DFT results

r²SCAN+rVV10 gives TiTaBi₂ intermetallic (#2) a density of 11.94 g/cm³, a signed distance to the hull of all other phases (positive above) of 40 meV/atom, a crystal binding energy relative to isolated atoms of 4.70 eV atom⁻¹ and a total density of states (TDOS) at EF of 0.55 per eV per atom.
r2SCAN gives the dysprosium magnesium sulfide Dy₂MgS₄ (#36) a G-modulus of 38 GPa and a Young's modulus E of 99 GPa.
r2SCAN gives AlSb (F-43m) a ΔEf of -0.27 eV atom⁻¹. In experiments on AlSb (F-43m), the formation enthalpy is -12.44 kcal/mol (sphalerite, 298 K, extrapolated from 800 K with constant ΔCp, solid-electrolyte emf).
r2SCAN predicts that the titanium niobium carbide TiNb₂C₃ (#164) has a bulk modulus of 295 GPa.
r2SCAN gives the (112̄0) surface of iron cobalt aluminum germanide Fe₂Co₄AlGe (#166) an electron work function of 4.67 eV.
r2SCAN gives the sodium niobium oxide Na₄NbO₅ (#15) (remark: the magnetic order is undecided) a largest atom-resolved magnetic moment of 0.73 Bohr magnetons, a spontaneous magnetization of 0.09 T and a magnetic energy difference ΔE = E_other − EFM (lowest-energy other order) of 0.0 meV per magnetic atom.
r²SCAN+rVV10 gives Zn₂SnO₃(CO₃) (#2) a cell volume per atom of 10.8 Å^3/atom.
r²SCAN+rVV10 gives the stannite-type Cu₂HgSiTe₄(0 0 1) surface a surface energy γ of 0.45 J m-2.
r2SCAN gives Mn₂SiN₃ (#36) a density of 4.64 g/cm³, a signed distance to the hull of all other phases (positive above) of 86 meV/atom, a crystal binding energy relative to isolated atoms of 5.06 eV atom⁻¹ and a total density of states (TDOS) at EF of 0.12 per eV per atom.
r2SCAN predicts that the copper gallium vanadium nitride CuGa₂VN₄ (#7) has a cell volume per atom of 11.2 Å^3/atom.
r2SCAN gives Ca2PdAs (Amm2) (remark: the magnetic order is undecided) a magnetic moment of 0.11 μ_B/atom.
r2SCAN predicts that Mn₂TeO₆ (#60) has a largest atom-resolved magnetic moment of 3.16 Bohr magnetons, a spontaneous magnetization of 0.00 T, a spin polarization ratio at the Fermi energy (absolute value) of 0.00 % and a magnetic energy difference ΔE = E_other − EFM (lowest-energy other order) of -12.7 meV per magnetic atom.